compound  space group  method  result
Mn2AsTe2  No. 166  r²SCAN+rVV10  Mn 3d contribution to N(EF) in states per eV per Mn atom 0.16; As 4s contribution to N(EF) in states per eV per As atom 0.016; As 4p contribution to N(EF) in states per eV per As atom 0.30; Te 5s contribution to N(EF) in states per eV per Te atom 0.006; Te 5p contribution to N(EF) in states per eV per Te atom 0.58
Sr4Ti4O11  No. 25  r²SCAN+U  Sr 4d contribution to N(EF) in states per eV per Sr atom 0.053; Ti 3d contribution to N(EF) in states per eV per Ti atom 0.84; O 2p contribution to N(EF) in states per eV per O atom 0.026